First-principles data

| crystal | system | theory | remark | surface energy γ (mean of both faces) [J m⁻²] | energy above the bulk monoclinic (P21/c) polymorph [meV per cation] | bulk energy of the parent phase with respect to monoclinic P21/c bulk [meV per cation] | magnitude of the vacuum potential step across the slab [eV] |
|---|---|---|---|---|---|---|---|
| polar o-phase (Pca21) HfO2 (010) film with 8 layers of metal ions and vacuum on both sides | bare slab, in-plane cell relaxed, areas taken before relaxation, polar axis [001] | PBEsol on r2SCAN+rVV10 geometries | not checked against measurements | 1.90 | 451.1 | 60.0 | 0.00 |